compound & system & functional & remark & CBM-referenced Gamma-valley energy of the dopant-free host [eV] & change in Γ-valley energy upon doping, measured from the conduction band edge [eV] & height of the valley at 0.81 of the Γ-to-X distance above the bottom of the conduction band in the pure host [eV] & energy shift upon doping of the conduction valley at 0.81 of the Γ–X distance, measured from the band edge [eV] \\
\hline
Ge (Fd-3m) substitutionally doped with 1.4×10²¹ cm⁻³ Sb (3.12 at.%) & periodic array of neutral dopants, at the undoped r2SCAN lattice, no spin-orbit coupling, conduction band edge taken at L & TASK on r2SCAN geometries & not checked against measurements & -0.077 & 0.043 & 0.439 & -0.047 \\
Ge (Fd-3m) with Te on 1.85% of the Ge sites (8.1×10²⁰ cm⁻³) & periodic array of neutral dopants, at the undoped r2SCAN lattice, no spin-orbit coupling, conduction band edge taken at L & LAK on r2SCAN geometries & not checked against measurements & 0.032 & 0.141 & 0.300 & 0.065 \\
Ge (Fd-3m) substitutionally doped with 1.4×10²¹ cm⁻³ Te (3.12 at.%) & periodic array of neutral dopants, at the undoped r2SCAN lattice, no spin-orbit coupling, conduction band edge taken at L & DFT (r2SCAN) & not checked against measurements & -0.062 & -0.010 & 0.346 & -0.109 \\
crystalline germanium (Fd-3m) with 2.0×10²⁰ cm⁻³ of boron impurities occupying 0.463% of the lattice sites & periodic array of neutral dopants, at the undoped r2SCAN lattice, no spin-orbit coupling, conduction band edge taken at L & TASK on r2SCAN geometries & not checked against measurements & -0.077 & -0.002 & 0.439 & 0.003 \\